Calculated properties

Within r²SCAN+rVV10, an atomically thin sheet of SnS (tin(II) sulfide) (space group Cmc2_1) (3 layers) is found to have a mean nearest-neighbour distance of 2.594 Å, a z_max − z_min of the atomic positions of 14.42 Å and an average layer spacing d_avg of 5.736 Å.

Within r²SCAN, the IrCoGe2(110) surface (space group Fm-3m) (6.3 Å film) is found to have a mean nearest-neighbour distance of 2.540 Å, a height difference between the highest and lowest nuclei in the film of 4.528 Å and a shortest interatomic distance d_min of 2.460 Å.

Within r²SCAN, the (110) surface of Ti3WNi2 (space group P4/mmm) (4.4 Å film) is found to have a mean nearest-neighbour distance of 2.411 Å, a height difference between the highest and lowest nuclei in the film of 2.208 Å and a shortest interatomic distance d_min of 2.339 Å.

The (001) surface of SrNi4P2 (space group P42/mnm) (7.0 Å film) was studied in r²SCAN, where its mean nearest-neighbour distance equals 2.329 Å, its height difference between the highest and lowest nuclei in the film equals 6.359 Å and its shortest interatomic distance d_min equals 2.164 Å.

the Ca2AlSi(010) surface (space group Amm2) (11.1 Å film) was studied in r²SCAN, where its mean nearest-neighbour distance equals 2.804 Å, its height difference between the highest and lowest nuclei in the film equals 9.206 Å and its shortest interatomic distance d_min equals 2.456 Å.

Within rev-vdW-DF2, an atomically thin sheet of ScGeBiTe4 (space group R3m) (1 layer) is found to have a mean nearest-neighbour distance of 2.963 Å, a z_max − z_min of the atomic positions of 10.72 Å and a unit-cell edge length a of 4.248 Å.

Within GGA-PBEsol, the (100) surface of Ga5P2As2Sb (space group C2) (8.9 Å film) is found to have a mean nearest-neighbour distance of 2.428 Å, a height difference between the highest and lowest nuclei in the film of 7.805 Å and a shortest interatomic distance d_min of 2.321 Å.

the Nb6C5N(10-10) surface (space group P-31m) (9.2 Å film) was studied in r²SCAN, where its mean nearest-neighbour distance equals 2.145 Å, its height difference between the highest and lowest nuclei in the film equals 7.587 Å and its shortest interatomic distance d_min equals 2.028 Å.

the LaAu4AgGa2(11-20) surface (space group R-3m) (8.9 Å film) was studied in r²SCAN, where its mean nearest-neighbour distance equals 2.733 Å, its height difference between the highest and lowest nuclei in the film equals 7.309 Å and its shortest interatomic distance d_min equals 2.591 Å.

Within GGA-PBEsol, the Heusler HfNi2Al(110) surface (8.5 Å film) is found to have a mean nearest-neighbour distance of 2.519 Å, a height difference between the highest and lowest nuclei in the film of 6.649 Å and a shortest interatomic distance d_min of 2.493 Å.

The (100) surface of Mn2Ga5 (space group P4/mbm) (4.3 Å film) was studied in r²SCAN, where its mean nearest-neighbour distance equals 2.543 Å, its height difference between the highest and lowest nuclei in the film equals 4.264 Å and its shortest interatomic distance d_min equals 2.527 Å.

Within r²SCAN, the Mg6AuBi2(10-10) surface (space group P-62m) (13.2 Å film) is found to have a mean nearest-neighbour distance of 2.812 Å, a height difference between the highest and lowest nuclei in the film of 11.19 Å and a shortest interatomic distance d_min of 2.719 Å.

Within r²SCAN, the Sc2SbTe(11-20) surface (space group R3m) (6.0 Å film) is found to have a mean nearest-neighbour distance of 2.822 Å, a height difference between the highest and lowest nuclei in the film of 4.672 Å and a shortest interatomic distance d_min of 2.761 Å.

the Co2Fe(101) surface (space group I4/mcm) (8.6 Å film) was studied in GGA-PBEsol, where its mean nearest-neighbour distance equals 2.289 Å, its height difference between the highest and lowest nuclei in the film equals 7.832 Å and its shortest interatomic distance d_min equals 2.236 Å.

Within HSE, the (110) surface of Rb2PdCl3I (space group Amm2) (8.2 Å film) is found to have a mean nearest-neighbour distance of 2.605 Å, a height difference between the highest and lowest nuclei in the film of 7.770 Å and a shortest interatomic distance d_min of 2.299 Å.

A (100) surface slab of Sr2RhCuO6 (about 10 Å thick, with N for the outermost O) was studied in GGA-PBEsol, where its mean nearest-neighbour distance equals 1.980 Å, its z_max − z_min of the atomic positions equals 11.14 Å and its nearest-neighbor distance between a substituted site and the rest of the film equals 1.638 Å.